Calculated properties

## N at a Σ = 19 (116)[1-10] symmetric tilt GB in body-centred cubic Mo, lowest-energy interstitial site, one solute atom per 0.61 nm²
r2SCAN meta-GGA results
remark: this method missed its lab check
ΔE_seg from a bulk Mo interstitial site (negative = attractive): -2.09 eV